Calculated properties

* VMo₃N₄ (P3̄m1), F replacing N (F_{N}) (next to 6 Mo), 25% F doping, -1% biaxial strain in the (0001) plane: PBEsol density of states within about 0.4 eV of the Fermi level 0.498 states/eV per atom
* RhAl₃(111) (Pm3̄m), 4.4 Å thick: WC (remark: doubtful: it includes the strain energy of another functional's geometry) surface energy 0.98 J/m2
* YScIn₂N₄ (R3̄m), Hf replacing Sc (HfSc), substitution level 1/4: r2SCAN lattice constant a 3.332 Å, lattice constant c 32.02 Å, mean distance from the doped site to its 6 nearest neighbours 2.249 Å, change in volume per atom 0.312 %
* B11 ZrAg: r²SCAN+rVV10 formation energy -0.13 eV/atom